Simulation summary

2 H added to a regular Si-Si bond near the interface of SiO2 on Si-strained Si0.75Ge0.25(001), in the Si0.75Ge0.25, 1.6 Å away from interface 1 by HISS (remark: one site in one model; one charge is only metastable; the defect moves or rebonds away from this site; its depth differs with its charge; the same calculation in HSE06 missed its lab check) → transition level above valence band of Si0.75Ge0.25 (+2/+1) -0.76 eV
Si vacancy near the interface of pseudomorphic Si0.75Ge0.25 on Si(001), in the Si0.75Ge0.25, 3.4 Å away from interface 1 by TASK (remark: one site in one model; a metastable level in HSE06; a nearby site is lower; a lower state of another sort isn't counted; the same calculation in HSE06 missed its lab check) → transition level above valence band of Si0.75Ge0.25 (0/-1) 0.53 eV